First-principles data

triclinic Pd₄TeSeS₆ (No. 1) was studied in DFT (r2SCAN) (remark: doubtful: it includes the strain energy of another functional's geometry), where its energy relative to the composition-weighted average of Pd₂SeS₃ and Pd₂TeS₃ in their Pc forms equals -5.352 meV atom⁻¹.